Compound; Space group; Method; Result
Ta14NbV; Cmmm; r2SCAN; "minimum tantalum–vanadium bond distance d_min 2.80 Å; minimum tantalum–niobium bond distance d_min 2.81 Å; dNN(Ta–Ta) 2.84 Å"
LaNiPO; P4/nmm, No. 129; r2SCAN; "stiffness matrix element C11 213 GPa; stiffness matrix element C12 47.0 GPa; stiffness matrix element C13 73.2 GPa; stiffness matrix element C33 130 GPa; stiffness matrix element C44 43.5 GPa; stiffness matrix element C66 51.1 GPa"
K2LiAgTe2; Ibam, No. 72; r²SCAN+rVV10 shifted to the HSE06 gap; "static refractive index n(0) 2.30; electronic contribution to the dielectric constant 5.27; index of refraction at 589 nm 2.50; Δn(λ → ∞) 0.032; birefringence at a wavelength of 589 nm 0.058; photon energy hν at the 1 per micron onset of direct absorption 2.51 eV"
Sc4MgFe; F-43m; r2SCAN; ρ 3.27 g/cm3
La2CoRh4P3; P-4m2, No. 115; r²SCAN + SOC; "Co orbital magnetic moment (spin quantization axis along c) 0.068 μB; Co orbital magnetic moment (spin quantization axis along a) 0.076 μB"
K2MnGeF6; R-3, No. 148; r²SCAN+U shifted to the HSE06 gap; "static refractive index n(0) 1.60; electronic contribution to the dielectric constant 2.56; index of refraction at 589 nm 1.63; Δn(λ → ∞) 0.004; birefringence at a wavelength of 589 nm 0.003; Abbe number 31"
Na4MgNi4O10; P1; r²SCAN+U; "depth of the other spin channel's band edge below the valence band maximum 0.84 eV; absolute difference between majority- and minority-spin CBM energies 0.29 eV"
Cs2CaMgBi2; P-4m2, No. 115; r²SCAN + SOC; "magnitude of the valence-band spin splitting 0.00 meV; linear spin-splitting coefficient for holes 0.07 eV Å; spin splitting of the conduction band 0.00 meV; linear spin-splitting coefficient of the conduction band 0.27 eV Å"